Calculated properties

With PET-OMat-S (machine-learned potential), we obtain for VTi3Si8 [Amm2, no. 38] (biaxially strained by -0.8% in the (001) plane) an energy relative to the unstrained structure of 1.799 meV/atom and an average in-plane stress (σ_xx + σ_yy)/2 (tensile > 0) of -2.633 GPa.
Calculations on a 2D sheet of HfSe2 with MACE-MPA-0 (machine-learned potential) yield a lowest optical-branch frequency at the BZ center (negative for an imaginary mode) of 111.8 cm-1.